| Formula | Case | Theory | Remark | Result |
|---|---|---|---|---|
| amorphous SiO₂ with 4.1 OH per 100 Å² of surface | reaction O-[C3H9Si]* + HfCp2Cl2 → O-Hf(C5H5)2Cl* + [C3H9Si]Cl (HfCp2Cl2 = dichlorobis(cyclopentadienyl)hafnium) at a full inhibitor layer of (dimethylamino)trimethylsilane (bound by SiMe3(NMe2) + H* → SiC3H9* + C2H7N; 2.8 per nm²), less one molecule per cell,, 10 Pa gas pressure, 1.45 nm² cell | transition-state theory on HSE06-D3(BJ)//r2SCAN+rVV10 | not checked against measurements; a higher saddle may lie on the way; one patch of a glass that a learned potential made; the slab has a lower form; with estimated vibrations | log10 of the surface reaction rate constant relative to the adsorbed state, k in s⁻¹, T = 250 °C -19.6 |
| zinc selenide | sulfur substitutional on selenium, chemical potentials referenced to the elemental phases | r2SCAN with HSE06 band edges | not checked against measurements | formation energy for E_F in the middle of the band gap -0.20 eV; defect charge state q (E_F at midgap) 0.00 e |
| TiCl₄ adsorbed at the bare (001) face of monoclinic ZrO₂ | coverage 0.93 per nm², reacted: split into TiCl3 (on O and Zr) and Cl (on Zr), 1 Ti-Cl bond opened | rev-vdW-DF2//r2SCAN+rVV10 | not checked against measurements; the surface is metastable, as it has a lower form; other products may be lower | reaction energy for chemisorption from the gas, with reaction at the surface (negative = exothermic) -3.43 eV |
| amorphous In₂O₃ | In atom (bonded to 6 O at 2.10 to 2.35 Å), quenched sample no. 2, free of defects | r²SCAN | such values missed their lab check, which had only other elements; a learned potential made the glass | ¹¹⁵In quadrupolar coupling constant C_Q -238 MHz; η (EFG) 0.29 |
| clean (111) surface of copper | O atom (bonded to Mo) of intact adsorbed MoOCl4, at a coverage of 1.14/nm² | r2SCAN ΔSCF on r2SCAN+rVV10 geometries | its lab check passed, but had no case like this; at best metastable, as a reacted form is lower; a charge-transfer final state, so the main line may lie higher | O 1s binding energy (referenced to the Fermi level, calibrated to one measured line) 530.89 eV |
| gas-phase dissociative ionization e⁻ + ScCl3(OMe2) → ScCl3 + Me2O⁺ + 2 e⁻ | - | ωB97M-V//ωB97X-D3(BJ) | not checked against measurements | reaction threshold energy from thermochemistry at 0 K 11.23 eV |
| N-terminated rock-salt TaN(111) / CsCl-type RuAl(110) junction | stacking from bottom to top, 12:8 coincidence cell, strain ≤ 2.2%, close-packed rows rotated by 8° from one crystal to the next | r²SCAN | an idealized interface | net QTAIM charge per unit area of the lower TaN -5.0 e/nm²; Bader-partitioned net charge per unit area of the upper RuAl 5.0 e/nm² |
| (CH₃)₃CN(a) → CH₃C(CH₂)(CH₃)N(a) + H(a) on the Mo(111) facet | - | RPBE//rev-vdW-DF2 | not checked against measurements | Δ_rE for separately adsorbed species -0.01 eV |